Calculated properties

## bare W(110) slab, reaction WCl5 → WCl4* + Cl* at a full inhibitor layer of butanethiol (bound by BuSH → C4H9S* + ½ H2; 6.1 per nm²), 1.48 nm² supercell, gas pressure 10 Pa
transition-state theory on rev-vdW-DF2//r2SCAN+rVV10 results
remark: not checked against measurements; from a constrained structure, not a true saddle; the adsorbed precursor is ionized, so this holds only at about one per cell; the inhibitors move aside, over an unknown barrier; the product can fall back, so it assumes a further step that takes 1 s; the top may be a constrained point on the way into the layer; with estimated vibrations
log10 of the site-normalized net reaction rate in s⁻¹ at 250 °C, with competing channels neglected: -27.1
log10 of the site-normalized net reaction rate in s⁻¹ at 400 °C, with competing channels neglected: -21.2
log10 of the site-normalized net reaction rate in s⁻¹ at 550 °C, with competing channels neglected: -19.1

## Si(100)-(2×1):NH₂,H (one pair per dimer, NH₂ confined to one side of the dimer row), reaction Si-H* + Ru(EtCp)2 → Si-Ru(EtCp)* + EtCpH (Ru(EtCp)2 = bis(ethylcyclopentadienyl)ruthenium) at a full inhibitor layer of butanethiol (bound by BuSH + NH2* → C4H9S* + NH3; 3.4 per nm²), less one molecule per cell,, in-plane cell area 1.18 nm²
r2SCAN+rVV10 results
remark: not checked against measurements; a spectator ligand has slipped on or left its metal; an unconfirmed saddle
E_TS relative to the separated reactants: 1.29 eV

## F-terminated amorphous Al₂O₃ (7.2 F nm⁻²), reaction [C5H15NSi]* + HfCl4 → [C5H15NSi]·HfCl4 at a full inhibitor layer of (dimethylamino)trimethylsilane (bound by SiMe3(NMe2) → SiMe3(NMe2)*; 0.9 per nm²), 1.11 nm² supercell, gas pressure 10 Pa
transition-state theory on rev-vdW-DF2//r2SCAN+rVV10 results
remark: not checked against measurements; one patch of a glass that a learned potential made; the slab has a lower form; with estimated vibrations
log10[k(250 °C)/s⁻¹] for the adsorbed precursor state reacting: -9.4

## GaN(0001) with 3/4 ML OH and 1/4 ML H₂O on the top-layer Ga atoms, tricarbonyl(trimethylenemethane)ruthenium adsorbed, 1.05 nm² supercell, gas pressure 10 Pa
transition-state theory on ωB97M-V//r2SCAN+rVV10 results
remark: not checked against measurements; the polar slab has an unscreened field; the slab has a lower form
common logarithm of the fraction of sites occupied by the intact molecule at equilibrium at 250 °C, disregarding reactions: -8.8

## bare Co(0001) slab, HfCl4 adsorbed on a full inhibitor layer of butylphosphonic acid (bound by BuPO3H2 → PC4H10O3* + ½ H2; 5.4 per nm²), less one molecule per cell,, 1.47 nm² supercell, gas pressure 10 Pa
transition-state theory on rev-vdW-DF2//r2SCAN+rVV10 results
remark: not checked against measurements; with estimated vibrations
common logarithm of the fraction of sites occupied by the intact molecule at equilibrium at 250 °C, disregarding reactions: -8.8

## clean (100)-oriented TiN surface, reaction Y(MeCp)3 → C18H20Y* + H* (by C-H scission, on the surface's metal atoms; Y(MeCp)3 = tris(methylcyclopentadienyl)yttrium), 1.16 nm² supercell, gas pressure 10 Pa
transition-state theory on optB88-vdW//r2SCAN+rVV10 results
remark: r2SCAN+rVV10 missed its lab check on sticking probabilities; assumes that the H is carried off
log10 of the site-normalized net reaction rate in s⁻¹ at 150 °C, with competing channels neglected: 0.9
log10 of the site-normalized net reaction rate in s⁻¹ at 250 °C, with competing channels neglected: 0.6
log10 of the site-normalized net reaction rate in s⁻¹ at 350 °C, with competing channels neglected: 0.3
log10 of the site-normalized net reaction rate in s⁻¹ at 450 °C, with competing channels neglected: 0.2

## amorphous SiO₂ with 4.1 OH per 100 Å² of surface, reaction O-H* + MoO2Cl2 → O-MoO2Cl* + HCl at a full inhibitor layer of phenylphosphonic acid (bound by PhPO3H2 + OH* → PC6H6O3* + H2O; 3.4 per nm²), in-plane cell area 1.45 nm²
rev-vdW-DF2//r2SCAN+rVV10 results
remark: not checked against measurements; a higher saddle may lie on the way; a surface atom is drawn up, over an unknown barrier; an unconfirmed saddle; one patch of a glass that a learned potential made; the slab has a lower form
E_TS relative to the separated reactants: 1.47 eV
ΔE‡ (from the adsorbed state): 2.38 eV

## bare Cu(111) slab, reaction [C6H6N]* + TiI4 → I* + [C6H6N]TiI3 at a full inhibitor layer of aniline (bound by aniline → C6H6N* + ½ H2; 5.4 per nm²), less one molecule per cell,, 1.48 nm² supercell, gas pressure 10 Pa
transition-state theory on rev-vdW-DF2//r2SCAN+rVV10 results
remark: not checked against measurements; a lower path may exist; from a constrained structure, not a true saddle; with estimated vibrations
log10[k(400 °C)/s⁻¹] for the adsorbed precursor state reacting: -6.0

## monoclinic HfO₂(001) after amination to coverages of 3.8 nm⁻² bridging NH₂ and 3.8 nm⁻² bridging OH, reaction O-H* + SiMe3(NMe2) → O-SiMe3* + HNMe2 (SiMe3(NMe2) = (dimethylamino)trimethylsilane), in-plane cell area 1.06 nm²
rev-vdW-DF2//r2SCAN+rVV10 results
remark: r2SCAN+rVV10 missed its lab check on barriers; an approximate top, which may be no true saddle; the slab has a lower form
E_TS relative to the separated reactants: 1.26 eV

## bare Ru(0001), reaction Hf(NMe2)4 → Hf(NMe2)3* + NMe2* (Hf(NMe2)4 = tetrakis(dimethylamido)hafnium) at a full inhibitor layer of 1-hexene (bound by BuCHCH2 → C6H11* + ½ H2; 4.4 per nm²), 1.57 nm² cell, gas at 10 Pa
transition-state theory on optB88-vdW//r2SCAN+rVV10 results
remark: not checked against measurements; from a constrained structure, not a true saddle; the final products' energy is unknown; with estimated vibrations
log10 of the site-normalized net reaction rate in s⁻¹ at 150 °C, with competing channels neglected: -48.4
log10 of the site-normalized net reaction rate in s⁻¹ at 250 °C, with competing channels neglected: -40.4
log10 of the site-normalized net reaction rate in s⁻¹ at 350 °C, with competing channels neglected: -35.0

## bare NiSi(010), in the setting Pnma, whose b is the shortest axis, reaction MoO2Cl2 → MoO2Cl2* (between the inhibitors) at a full inhibitor layer of butanethiol (bound by BuSH → C4H9S* + H*; 4.4 per nm²), less one molecule per cell,, 1.13 nm² cell
optB88-vdW//r2SCAN+rVV10 results
remark: not checked against measurements; the reference layer relaxed to a lower form; the slab has a lower form; the top may be a constrained point on the way into the layer
E_TS relative to the separated reactants: -0.39 eV
ΔE‡ (from the adsorbed state): 0.36 eV

## bare Ir(111) slab, bis(cyclopentadienyl)ruthenium adsorbed, 1.02 nm² supercell, gas pressure 10 Pa
transition-state theory on optB88-vdW//r2SCAN+rVV10 results
remark: not checked against measurements; crowded by its periodic images; the adsorbed molecule has a nearly broken bond
common logarithm of the fraction of sites occupied by the intact molecule at equilibrium at 250 °C, disregarding reactions: 0.0